## O vacancy in a-In2O3, sample #6 (180 atoms), Fermi level at the CBM, relative to ½O2
hybrid DFT (HSE06) results
remark: a learned potential made the glass; not checked against measurements; the highest saddle's energy is only estimated; corrected for the glass's own relaxation
sum of the lowest formation energy and the long-range migration barrier, charge +2: 2.36 eV

## H interstitial in amorphous In-Zn-O (In:Zn = 1:1), sample #4 (162 atoms), Fermi level at the CBM, relative to ½H2
DD-PBE0 results
remark: a learned potential made the glass; the activation energy is too high, to judge by measurements; corrected for the glass's own relaxation
sum of the lowest formation energy and the long-range migration barrier, charge +1: 0.24 eV

## interstitial H in amorphous In-Zn oxide (In:Zn = 2:1), 168-atom sample no. 6, Fermi level at the conduction band minimum, against ½H2
DFT (r2SCAN) results
remark: a learned potential made the glass; the activation energy is too high, to judge by measurements
sum of the lowest formation energy and the long-range migration barrier, charge +1: -0.32 eV

## O-vacancy defect in a-In-Ga-Zn-O of metal composition In:Ga:Zn = 5:1:6 (atomic), sample #1 (162 atoms), Fermi level at the CBM, relative to ½O2
hybrid DFT (HSE06) results
remark: a learned potential made the glass; not checked against measurements; the highest saddle's energy is only estimated
sum of the lowest formation energy and the long-range migration barrier, charge +2: 2.51 eV

## interstitial H in amorphous Ga-Zn oxide (Ga:Zn = 5:1), 174-atom sample no. 7, Fermi level at the conduction band minimum, against ½H2
HSE06 (relaxed in HSE06) results
remark: a learned potential made the glass; the activation energy is too high, to judge by measurements
sum of the lowest formation energy and the long-range migration barrier, charge +1: 1.12 eV

## H interstitial in amorphous Ga-Zn-O (Ga:Zn = 1:2), sample #7 (156 atoms), Fermi level at the CBM, relative to ½H2
DFT (r2SCAN) results
remark: a learned potential made the glass; the activation energy is too high, to judge by measurements
sum of the lowest formation energy and the long-range migration barrier, charge +1: 0.23 eV

## H_i defect in amorphous In-Ga-Zn oxide, cation ratio In:Ga:Zn = 4:1:1, sample #1 (174 atoms), Fermi level at the CBM, relative to ½H2
hybrid DFT (HSE06) results
remark: a learned potential made the glass; the activation energy is too high, to judge by measurements
sum of the lowest formation energy and the long-range migration barrier, charge +1: 0.03 eV

## H_i defect in amorphous In-Sn-Zn oxide, cation ratio In:Sn:Zn = 3:1:2, sample #1 (145 atoms), Fermi level at the CBM, relative to ½H2
HSE06 (relaxed in HSE06) results
remark: a learned potential made the glass; the activation energy is too high, to judge by measurements
sum of the lowest formation energy and the long-range migration barrier, charge +1: -0.06 eV

## an O vacancy in amorphous In-Ga oxide (In:Ga = 1:1), 180-atom sample no. 5, Fermi level at the conduction band minimum, against ½O2
HSE06 (relaxed in HSE06) results
remark: a learned potential made the glass; not checked against measurements
sum of the lowest formation energy and the long-range migration barrier, charge +2: 3.08 eV

## O-vacancy defect in a-In-Ga-Zn-O of metal composition In:Ga:Zn = 3:1:1 (atomic), sample #1 (168 atoms), Fermi level at the CBM, relative to ½O2
HISS results
remark: a learned potential made the glass; not checked against measurements
sum of the lowest formation energy and the long-range migration barrier, charge +2: 4.28 eV

## H interstitial in amorphous In-Ga-O (In:Ga = 2:1), sample #3 (180 atoms), Fermi level at the CBM, relative to ½H2
DFT (r2SCAN) results
remark: a learned potential made the glass; the activation energy is too high, to judge by measurements
sum of the lowest formation energy and the long-range migration barrier, charge +1: -0.02 eV

## H_i defect in amorphous In-Ga-Zn oxide, cation ratio In:Ga:Zn = 3:1:2, sample #7 (168 atoms), Fermi level at the CBM, relative to ½H2
DD-PBE0 results
remark: a learned potential made the glass; the activation energy is too high, to judge by measurements
sum of the lowest formation energy and the long-range migration barrier, charge +1: 0.47 eV

## O-vacancy defect in a-In-Ga-Zn-O of metal composition In:Ga:Zn = 5:1:3 (atomic), sample #1 (168 atoms), Fermi level at the CBM, relative to ½O2
hybrid DFT (HSE06) results
remark: a learned potential made the glass; not checked against measurements; a lower path may be missing
sum of the lowest formation energy and the long-range migration barrier, charge +2: 2.62 eV

## an O vacancy in amorphous In-Ga-Zn oxide (In:Ga:Zn = 1:1:4), 156-atom sample no. 2, Fermi level at the conduction band minimum, against ½O2
DD-PBE0 results
remark: a learned potential made the glass; not checked against measurements; corrected for the glass's own relaxation
sum of the lowest formation energy and the long-range migration barrier, charge +2: 4.34 eV

## an O vacancy in amorphous InGaZnO4 (cooled at 3 K/ps), 168-atom sample no. 8, Fermi level at the conduction band minimum, against ½O2
DFT (r2SCAN) results
remark: a learned potential made the glass; not checked against measurements; corrected for the glass's own relaxation
sum of the lowest formation energy and the long-range migration barrier, charge +2: 3.63 eV

## interstitial H in amorphous In-Ga oxide (In:Ga = 3:1), mean over samples, Fermi level at the conduction band minimum, against ½H2
DFT (r2SCAN) results
remark: a learned potential made the glass; the activation energy is too high, to judge by measurements
sum of the lowest formation energy and the long-range migration barrier, charge +1: -0.17 eV

## O-vacancy defect in a-In-Ga-Zn-O of metal composition In:Ga:Zn = 1:1:2 (atomic), sample #4 (162 atoms), Fermi level at the CBM, relative to ½O2
HISS results
remark: a learned potential made the glass; not checked against measurements; corrected for the glass's own relaxation
sum of the lowest formation energy and the long-range migration barrier, charge +2: 4.72 eV

## interstitial H in amorphous In-Ga-Zn oxide (In:Ga:Zn = 2:1:2), 161-atom sample no. 4, Fermi level at the conduction band minimum, against ½H2
hybrid DFT (HSE06) results
remark: a learned potential made the glass; the activation energy is too high, to judge by measurements; corrected for the glass's own relaxation
sum of the lowest formation energy and the long-range migration barrier, charge +1: -0.17 eV

## H interstitial in amorphous In-Zn-O (In:Zn = 1:5), sample #3 (150 atoms), Fermi level at the CBM, relative to ½H2
HISS results
remark: a learned potential made the glass; the activation energy is too high, to judge by measurements
sum of the lowest formation energy and the long-range migration barrier, charge +1: 0.46 eV

## H interstitial in amorphous In-Ga-O (In:Ga = 1:2), sample #2 (180 atoms), Fermi level at the CBM, relative to ½H2
hybrid DFT (HSE06) results
remark: a learned potential made the glass; the activation energy is too high, to judge by measurements
sum of the lowest formation energy and the long-range migration barrier, charge +1: 0.57 eV

## O-vacancy defect in a-In-Ga-Zn-O of metal composition In:Ga:Zn = 1:2:1 (atomic), sample #7 (171 atoms), Fermi level at the CBM, relative to ½O2
HSE06 (relaxed in HSE06) results
remark: a learned potential made the glass; not checked against measurements
sum of the lowest formation energy and the long-range migration barrier, charge +2: 4.13 eV

## interstitial H in amorphous Ga-Zn oxide (Ga:Zn = 2:1), 168-atom sample no. 6, Fermi level at the conduction band minimum, against ½H2
DFT (r2SCAN) results
remark: a learned potential made the glass; the activation energy is too high, to judge by measurements
sum of the lowest formation energy and the long-range migration barrier, charge +1: 0.86 eV

## H interstitial in amorphous Ga-Zn-O (Ga:Zn = 1:1), sample #5 (162 atoms), Fermi level at the CBM, relative to ½H2
DD-PBE0 results
remark: a learned potential made the glass; the activation energy is too high, to judge by measurements
sum of the lowest formation energy and the long-range migration barrier, charge +1: 1.42 eV

## O-site vacancy in 1:5 In:Ga amorphous oxide (cation atomic ratio), sample #5 (180 atoms), Fermi level at the CBM, relative to ½O2
HSE06 (relaxed in HSE06) results
remark: a learned potential made the glass; not checked against measurements
sum of the lowest formation energy and the long-range migration barrier, charge +2: 4.62 eV

## O-vacancy defect in a-In-Ga-Zn-O of metal composition In:Ga:Zn = 2:1:1 (atomic), sample #4 (171 atoms), Fermi level at the CBM, relative to ½O2
DFT (r2SCAN) results
remark: a learned potential made the glass; not checked against measurements; corrected for the glass's own relaxation
sum of the lowest formation energy and the long-range migration barrier, charge +2: 2.68 eV

## O-vacancy defect in a-In-Ga-Zn-O of metal composition In:Ga:Zn = 4:2:3 (atomic), sample #2 (168 atoms), Fermi level at the CBM, relative to ½O2
hybrid DFT (HSE06) results
remark: a learned potential made the glass; not checked against measurements
sum of the lowest formation energy and the long-range migration barrier, charge +2: 3.07 eV

## H_i defect in amorphous In-Ga-Sn oxide, cation ratio In:Ga:Sn = 4:1:1, sample #1 (155 atoms), Fermi level at the CBM, relative to ½H2
DFT (r2SCAN) results
remark: a learned potential made the glass; the activation energy is too high, to judge by measurements
sum of the lowest formation energy and the long-range migration barrier, charge +1: -0.19 eV

## H_i defect in amorphous In-Ga-Zn oxide, cation ratio In:Ga:Zn = 2:2:1, sample-averaged, EF = CBM, ½H2 reference
HISS results
remark: a learned potential made the glass; the activation energy is too high, to judge by measurements
sum of the lowest formation energy and the long-range migration barrier, charge +1: 0.71 eV

## H interstitial in amorphous Ga-Zn-O (Ga:Zn = 1:5), sample #3 (150 atoms), Fermi level at the CBM, relative to ½H2
DFT (r2SCAN) results
remark: a learned potential made the glass; the activation energy is too high, to judge by measurements
sum of the lowest formation energy and the long-range migration barrier, charge +1: 0.10 eV

## O-site vacancy in 1:2 In:Zn amorphous oxide (cation atomic ratio), sample #7 (156 atoms), Fermi level at the CBM, relative to ½O2
HSE06 (relaxed in HSE06) results
remark: a learned potential made the glass; not checked against measurements
sum of the lowest formation energy and the long-range migration barrier, charge +2: 2.63 eV

## an O vacancy in amorphous In-Zn oxide (In:Zn = 1:3), 153-atom sample no. 7, Fermi level at the conduction band minimum, against ½O2
DD-PBE0 results
remark: a learned potential made the glass; not checked against measurements; corrected for the glass's own relaxation
sum of the lowest formation energy and the long-range migration barrier, charge +2: 3.04 eV

## O-site vacancy in 5:1 In:Zn amorphous oxide (cation atomic ratio), sample #5 (174 atoms), Fermi level at the CBM, relative to ½O2
DD-PBE0 results
remark: a learned potential made the glass; not checked against measurements; corrected for the glass's own relaxation
sum of the lowest formation energy and the long-range migration barrier, charge +2: 2.68 eV